Crystal, Space group, Method, Remark, Formation energy [eV/atom]
Sn2HfS5Se, "P3m1, no. 156", GGA-PBEsol, doubtful: it includes the strain energy of another functional's geometry, -0.77
Ag4Ta3Sc, "I4mm, no. 107", r²SCAN, -, 0.17
AgCu2W, "P4/mmm, no. 123", vdW-DF3-opt1, -, 0.23
Ga2AuAgZr8, "P422, no. 89", DFT-LDA, doubtful: it includes the strain energy of another functional's geometry, -0.34
Ti2NbN3, Immm, GGA-PBEsol, -, -1.68
K2SeCl4, "I4/mmm, no. 139", WC, -, -1.30
AuNa4RbP2, "R-3m, no. 166", PET-MAD-S 1.6+D3(BJ) (machine-learned potential), -, -0.55
AuPd3Ca8, "P422, no. 89", GGA-PBEsol, -, -0.51
Sb3GaN4, "P3m1, no. 156", LAK, doubtful: it includes the strain energy of another functional's geometry, 0.45
Pt3BaSi2, "P6/mmm, no. 191", OFR2, -, -0.79
Bi2OS2, "P4/nmm, no. 129", r²SCAN, doubtful: it includes the strain energy of another functional's geometry, -0.76
TaNaSe2, "P-6m2, no. 187", SCAN, -, -0.99